Calculated properties

Q: What does r2SCAN give for a Zn atom (with a share of the trapped electrons; neighbours O at 1.95, 2.04 and 2.11 Å; nearest metal In at 2.71 Å; 4.38 Å from the defect) at an O vacancy holding one H (charge -1; as H on metal; the missing O was bonded to 2 In and 1 Ga; nearest metals Ga at 2.0 Å, In at 2.4 Å, In at 2.4 Å, Zn at 3.1 Å and Ga at 3.1 Å) in amorphous indium gallium zinc oxide with an atomic ratio of In:Ga:Zn = 2:1:3 (remark: a learned potential made the glass; it may ionize in a larger cell; metals trap two of the electrons, and in HSE06 such forms are almost never as stable as charge +1; includes a lasting rearrangement of the glass)?
A: The defect-induced increase in the s-electron population of the atom's sphere is 0.08.

Q: What does r2SCAN give for a Ga atom (with a share of the trapped electrons; neighbours O at 1.93, 1.96 and 2.00 Å; nearest metal Ga at 2.62 Å; 1.3 Å from the defect) at an O vacancy (charge 0; the missing O was bonded to 1 In and 2 Ga; nearest metals Ga at 1.3 Å, Ga at 1.4 Å, In at 2.6 Å, Ga at 3.3 Å and In at 3.7 Å) in amorphous In-Ga oxide (In:Ga = 1:5) (remark: a learned potential made the glass)?
A: The defect-induced increase in the s-electron population of the atom's sphere is 0.07.

Task: estimate the r2SCAN result for an In atom (with a share of the trapped electrons; neighbours O at 2.15, 2.24, 2.25 and 2.37 Å; nearest metal Ga at 2.76 Å; 2.87 Å from the defect) at interstitial H (charge -1; as a hydroxyl; nearest metals Zn at 2.4 Å, In at 2.6 Å, In at 2.7 Å, Ga at 2.9 Å and Zn at 2.9 Å) in amorphous indium gallium zinc oxide with an atomic ratio of In:Ga:Zn = 1:1:2 (remark: a learned potential made the glass; it may ionize in a larger cell; metals trap two of the electrons, and in HSE06 such forms are almost never as stable as charge +1; includes a lasting rearrangement of the glass).
Answer: defect-induced increase in the s-electron population of the atom's sphere 0.17

Task: estimate the r2SCAN result for an In atom (with a share of the trapped electrons; neighbours O at 2.12, 2.15, 2.18 and 2.29 Å; nearest metal Ga at 2.66 Å; 1.68 Å from the defect) at an O vacancy with one H 3.4 Å away (charge -1; as H on metal; the missing O was bonded to 3 In and 1 Zn; the metals nearest to the vacant site are Ga at 1.6 Å, In at 1.7 Å, In at 2.4 Å, Zn at 3.0 Å and In at 3.6 Å) in amorphous indium gallium zinc oxide with an atomic ratio of In:Ga:Zn = 2:1:1 (remark: a learned potential made the glass; metals trap two of the electrons, and in HSE06 such forms are almost never as stable as charge +1).
Answer: defect-induced increase in the s-electron population of the atom's sphere 0.10

Task: estimate the r2SCAN result for a Ga atom (with a share of the trapped electrons; neighbours O at 1.87, 1.89, 1.96 and 1.98 Å; nearest metal In at 2.71 Å; 1.7 Å from the defect) at an O vacancy (charge 0; the missing O was bonded to 1 In and 2 Ga; nearest metals Ga at 1.7 Å, In at 1.8 Å, Ga at 2.4 Å, Ga at 3.4 Å and Ga at 3.4 Å) in amorphous InGaO_x (In/Ga = 1/2) (remark: a learned potential made the glass; it may ionize in a larger cell).
Answer: defect-induced increase in the s-electron population of the atom's sphere 0.05

Q: What does r2SCAN give for a Ga atom (with a share of the trapped electrons; neighbours O at 1.83, 1.86 and 1.94 Å; nearest metal Ga at 2.39 Å; 1.69 Å from the defect) at an O vacancy (charge 0; the missing O was bonded to 2 Ga and 1 Zn; nearest metals Ga at 1.7 Å, Ga at 1.7 Å, Zn at 2.8 Å, Ga at 3.2 Å and Ga at 3.3 Å) in amorphous indium gallium zinc oxide with an atomic ratio of In:Ga:Zn = 1:3:2 (remark: a learned potential made the glass)?
A: The defect-induced increase in the s-electron population of the atom's sphere is 0.08.

Q: What does r2SCAN give for a Ga atom (with a share of the trapped electrons; neighbours O at 1.86, 1.86 and 1.95 Å; nearest metal In at 2.59 Å; 3.9 Å from the defect) at interstitial H (charge -1; as a hydroxyl; nearest metals Ga at 2.5 Å, Zn at 2.5 Å, Ga at 2.5 Å, Ga at 2.5 Å and Ga at 2.7 Å) in amorphous indium gallium zinc oxide with an atomic ratio of In:Ga:Zn = 1:4:1 (remark: a learned potential made the glass; metals trap two of the electrons, and in HSE06 such forms are almost never as stable as charge +1; includes a lasting rearrangement of the glass)?
A: The defect-induced increase in the s-electron population of the atom's sphere is 0.10.

Task: estimate the r2SCAN result for a Zn atom (with a share of the trapped electrons; neighbours O at 1.92, 1.97 and 2.11 Å; nearest metal Zn at 2.38 Å; 1.75 Å from the defect) at an O vacancy (charge 0; the missing O was bonded to 4 Zn; nearest metals Zn at 1.6 Å, Zn at 1.7 Å, Zn at 1.9 Å, Zn at 2.4 Å and Zn at 3.1 Å) in amorphous GaZnO_x (Ga/Zn = 1/5) (remark: a learned potential made the glass).
Answer: defect-induced increase in the s-electron population of the atom's sphere 0.08